[DFT-r2SCAN] am-InGaZnO4, O atom (bonded to 1 In and 2 Zn; 3.64 Å from the defect) at an O vacancy holding one H (charge -1; as H on metal; the missing O was bonded to 2 Ga and 2 Zn; nearest metals Zn at 2.0 Å, Ga at 2.0 Å, Zn at 2.0 Å, Ga at 2.4 Å and Zn at 3.3 Å) (remark: not checked against measurements; a learned potential made the glass; metals trap two of the electrons, and in HSE06 such forms are almost never as stable as charge +1; without the cell's charged background, about 0.2 eV higher per unit of positive charge; with the core hole its sign may differ): initial-state O 1s binding-energy shift (relative to its element's mean in the defect-free film) = -0.63 eV, initial-state O 1s binding-energy shift (relative to the same atom without the defect) = -0.07 eV